compound	symmetry	theory	net moment [μB/atom]
ZrGaSi	Cmcm	r2SCAN	0.00